Calculated properties

compound, case, functional, result
transition state of the gas-phase ligand exchange Rh(acac)(cod) + AlCl3 → Rh(cod)Cl + Al(acac)Cl2, "singlet path, step 2 of 2; acac: acetylacetonate, cod: 1,5-cyclooctadiene", ωB97X-D3(BJ), r_Rh–O (bond cleaved in the reaction) 2.29 Å; rhodium-oxygen bond order from Mayer analysis for the bond that the reaction breaks 0.09; r_Al–Cl (bond cleaved in the reaction) 2.41 Å; aluminum-chlorine bond order from Mayer analysis for the bond that the reaction breaks 0.52; Rh–Cl separation for the bond created by the reaction 2.38 Å; Mayer bond index of the Rh-Cl bond that the reaction creates 0.60
product complex of the gas-phase ligand exchange Rh(acac)(cod) + AlI3 → Rh(cod)I + Al(acac)I2, "singlet; acac: acetylacetonate, cod: 1,5-cyclooctadiene", ωB97X-D3(BJ), r_Rh–O (bond cleaved in the reaction) 3.46 Å; rhodium-oxygen bond order from Mayer analysis for the bond that the reaction breaks 0.00; r_Al–I (bond cleaved in the reaction) 2.97 Å; aluminum-iodine bond order from Mayer analysis for the bond that the reaction breaks 0.22; Rh–I separation for the bond created by the reaction 2.60 Å; Mayer bond index of the Rh-I bond that the reaction creates 0.87